Within HSE06+SOC, electrons in Cs2NaAsO4 [P21/m] is found to have a Seebeck coefficient at 600 K and a carrier concentration of 1e+18 cm⁻³ of -466 uV/K, a Seebeck coefficient at 600 K and a carrier concentration of 1e+19 cm⁻³ of -272 uV/K and a Seebeck coefficient at 600 K and a carrier concentration of 1e+20 cm⁻³ of -105 uV/K.
Within r2SCAN, BiPdSbO6 [P312] is found to have a max. EO coefficient rij of 4.95 pm/V, a maximum n³r of 90.4 pm/V and a maximum electro-optic figure of merit n³r/ε (ε along the field) of 4.59 pm/V.
CaAl2Te4 [P4/nbm] was studied in HSE06+SOC, where its conductivity-to-relaxation-time ratio (undoped, a direction, 900 K) equals 6.4e-05 ×10¹⁸ per Ω m s and its undoped electrical conductivity over relaxation time along the c axis at 900 K equals 9.9e-05 ×10¹⁸ per Ω m s.
Within r²SCAN+SOC, AgTeSe3 [C2/m] (remark: The undoped crystal's own electrons and holes change the coefficient by 10 μV/K or more up to 10²⁰ per cm³ at 300 K, up to 10²⁰ at 600 K and up to 10²¹ at 900 K, and the second set's often at heavier doping and lower temperature too. Those values, of which some even have their sign reversed, hang on the overlap, and on giving electrons and holes the same relaxation time. r2SCAN can close a real gap. HSE06 gives these bands a gap of 0.16 eV) is found to have a Seebeck coefficient at zero doping and T = 300 K of -17 uV/K, a Seebeck coefficient at zero doping and T = 600 K of -35 uV/K and a Seebeck coefficient at zero doping and T = 900 K of -39 uV/K.
Within r2SCAN, α-CaZn2(PO4)2 (at 300 K) is found to have a median free path ℓ of the phonons that carry heat of 35 nm, a v_median of heat-carrying phonons of 2.8 km/s and a median phonon lifetime (heat-carrying modes) of 8.6 ps.
Zn4B6O12Se [I-43m] was studied in r2SCAN, where its max. phonon frequency equals 1151 cm⁻¹, its maximum ωLO(Γ) equals 1138 cm⁻¹, its average phonon frequency equals 565 cm⁻¹, its Debye temperature θD from the average phonon frequency equals 1084 K, its maximum phonon gap equals 0 cm⁻¹ and its zero-point vibrational energy equals 105.0 meV/atom.
Electrons in MgZnSe2 [P-4m2] was studied in PBEsol on HSE06 bands, where its carrier drift mobility (300 K) equals 450 cm²/Vs, its density-of-states-weighted mobility at 300 K equals 32 cm²/Vs, its diffusion constant at 300 K equals 12 cm²/s, its transport relaxation time τ at 300 K equals 46 fs, its percent of resistivity from LA and TA phonons (rounded to the nearest 5%) equals 0.00 and its conductivity effective mass m*c at T = 300 K equals 0.18 mₑ.
Na8Cu5O10 [Cm] was studied in r2SCAN, where its average self-force constant of Na equals 62 N/m, its average self-force constant of Cu equals 315 N/m and its average self-force constant of O equals 173 N/m.
Ge3O4 [Pbam] was studied in r2SCAN (remark: without LO-TO splitting), where its highest phonon wavenumber at q = 0 (without LO–TO splitting) equals 700 cm⁻¹.
La2InSbO7 [Imma] (at 600 K) was studied in r2SCAN, where its lattice contribution to the thermal conductivity equals 2.5 W/m·K, its phonon thermal conductivity of the isotopically pure crystal equals 2.5 W/m·K, its lattice thermal conductivity at a grain size of 100 nm equals 2.0 W/m·K, its phonon thermal diffusivity equals 0.90 mm²/s, its constant-volume volumetric heat capacity ρc_v equals 2.75 MJ/(m³ K) and its heat-capacity-weighted anharmonic linewidth-to-frequency ratio in percent equals 5.3.
Within r²SCAN+SOC, NaCuZrS3 [Cmcm] (remark: The undoped crystal's own electrons and holes change the coefficient by 10 μV/K or more up to 10¹⁸ per cm³ at 600 K and up to 10¹⁹ at 900 K, and the second set's often at heavier doping and lower temperature too. Those values hang on the gap, and on giving electrons and holes the same relaxation time. r2SCAN usually makes a gap too narrow. HSE06 gives these bands a gap of 1.40 eV) is found to have a S_undoped(600 K) with DOS scattering of 295 uV/K and a S_undoped(900 K) with DOS scattering of 193 uV/K.
Within r2SCAN, Sr2GaTaO6 [C2/m] (at 600 K) is found to have a lattice contribution to the thermal conductivity along a within one grain of size 100 nm of 2.4 W/m·K, a lattice thermal conductivity along the b axis within a single 100 nm grain of 2.5 W/m·K and a κL ∥ c (within one 100 nm grain) of 2.6 W/m·K.
Within r²SCAN+rVV10, BaAg2(CO3)2 [P-3] (remark: has imaginary modes; without LO-TO splitting) is found to have a highest phonon wavenumber at q = 0 (without LO–TO splitting) of 1398 cm⁻¹.
C14 Laves phase TaCo2 (at 300 K) was studied in r2SCAN (remark: metallic, and in good metals electrons carry most of the heat; the lattice part leaves out scattering by electrons, so may be too high), where its lattice thermal conductivity along the a axis equals 8.0 W/m·K, its lattice thermal conductivity κl in the b direction equals 8.0 W/m·K and its lattice thermal conductivity κl in the c direction equals 8.3 W/m·K.
Electrons in kesterite Cu2ZnSnS4 was studied in HSE06+SOC, where its Seebeck coefficient at 600 K and a carrier concentration of 1e+18 cm⁻³ equals -372 uV/K, its Seebeck coefficient at 600 K and a carrier concentration of 1e+19 cm⁻³ equals -188 uV/K and its Seebeck coefficient at 600 K and a carrier concentration of 1e+20 cm⁻³ equals -77 uV/K.
Within r2SCAN, Heusler Co2NbSn is found to have a root-mean-square displacement of Co along one axis at 0 K of 0.041 Å, a root-mean-square displacement of Nb along one axis at 0 K of 0.034 Å and a root-mean-square displacement of Sn along one axis at 0 K of 0.033 Å.